Computed values

Cd4HgZnSe6 (P3m1) by SG4 => formation energy from the elements -0.47 eV/atom
FePt2Rh (I-4m2, tetragonal) by DFT (PBEsol) => formation energy from the elements -0.12 eV/atom
MgCd2ZnTe4 (P-42m) by HSE06 hybrid DFT => formation energy from the elements -0.70 eV/atom
Hf6AlGaN2 (Amm2, orthorhombic) by MS1 (remark: doubtful: it includes the strain energy of another functional's geometry) => formation energy from the elements -1.01 eV/atom
Ti4GaAlN2 (P-6m2, hexagonal) by r2SCAN meta-GGA => formation energy from the elements -1.33 eV/atom
NbMo2Te6 (P-6m2, hexagonal) by r2SCAN meta-GGA (remark: doubtful: it includes the strain energy of another functional's geometry) => formation energy from the elements -0.38 eV/atom
YSH (P-6m2, hexagonal) by HSE06 hybrid DFT (remark: doubtful: it includes the strain energy of another functional's geometry) => formation energy from the elements -1.73 eV/atom
WAl2 (P6422) by HSE06 hybrid DFT => formation energy from the elements -0.01 eV/atom
Zr2Co2Cu (C2/c, monoclinic) by r²SCAN+rVV10 (remark: doubtful: it includes the strain energy of another functional's geometry) => formation energy from the elements -0.15 eV/atom
Sc2GeTe4 (I-4m2) by r2SCAN meta-GGA => formation energy from the elements -0.94 eV/atom
Y4Cu4Se3STe4 (Pm) by r²SCAN+SOC (remark: doubtful: it includes the strain energy of another functional's geometry) => formation energy from the elements -1.22 eV/atom
HAlSeO5 (C2/c, monoclinic) by MACE-MPA-0 (machine-learned potential) => formation energy from the elements -1.61 eV/atom
Zr2Se3Te (C2/m) by rev-vdW-DF2 => formation energy from the elements -1.24 eV/atom
NaLaSn2O6 (P4/mmm) by PBEsol+D3(BJ) (remark: doubtful: it includes the strain energy of another functional's geometry) => formation energy from the elements -2.25 eV/atom
FeRhAu (P4/nmm, tetragonal) by r2SCAN meta-GGA (remark: doubtful: it includes the strain energy of another functional's geometry) => formation energy from the elements 0.04 eV/atom
In2Sc3Ga2P7 (I4mm, tetragonal) by DFT (PBEsol) => formation energy from the elements -0.59 eV/atom
Ga3Al5P7As (R3m, rhombohedral) by DFT-LDA (remark: doubtful: it includes the strain energy of another functional's geometry) => formation energy from the elements -0.51 eV/atom
BaAuSn (P63/mmc, hexagonal) by PET-OMat-S (machine-learned potential) => formation energy from the elements -0.71 eV/atom
Pb3Zn3Se4Te2 (P3m1, trigonal) by PBEsol+D3(BJ) (remark: doubtful: it includes the strain energy of another functional's geometry) => formation energy from the elements -0.25 eV/atom
PrAgO3 (R-3c, rhombohedral) by SOGGA (remark: doubtful: the cells may be in different spin or electronic states, so their differences needn't come from the stated change) => formation energy from the elements -1.70 eV/atom
Mg2Y3In (P-3m1, trigonal) by HSE06 hybrid DFT (remark: doubtful: it includes the strain energy of another functional's geometry) => formation energy from the elements -0.35 eV/atom
MoCo5Al2 (R-3m, rhombohedral) by DFT-LDA (remark: doubtful: it includes the strain energy of another functional's geometry) => formation energy from the elements -0.15 eV/atom
Cd2GeSiN4 (I-42m, tetragonal) by DFT-LDA (remark: doubtful: it includes the strain energy of another functional's geometry) => formation energy from the elements -0.56 eV/atom
LuScTa2O8 (P2, monoclinic) by LAK (remark: doubtful: it includes the strain energy of another functional's geometry) => formation energy from the elements -3.60 eV/atom
W2VCo2Si4 (P3m1) by SCAN (remark: doubtful: it includes the strain energy of another functional's geometry) => formation energy from the elements -0.04 eV/atom
TaRhNi2 (P4/mmm) by RPA@PBEsol (remark: doubtful: it includes the strain energy of another functional's geometry) => formation energy from the elements -0.44 eV/atom
ReHfSe4 (Cmmm, orthorhombic) by r2SCAN meta-GGA => formation energy from the elements -0.62 eV/atom
Cr3Co7 (C2/m, monoclinic) by HSE06 hybrid DFT (remark: doubtful: it includes the strain energy of another functional's geometry) => formation energy from the elements 1.03 eV/atom
Sc3Ni2Cu (P-3m1, trigonal) by MACE-MPA-0 (machine-learned potential) => formation energy from the elements -0.43 eV/atom
Zr4Pt7Ge6 (Im-3m) by DFT (PBEsol) => formation energy from the elements -0.77 eV/atom
Cd3PbS2Te2 (R3m, rhombohedral) by WC => formation energy from the elements -0.36 eV/atom
PbHg3Te4 (P-43m) by HSE06 hybrid DFT => formation energy from the elements -0.23 eV/atom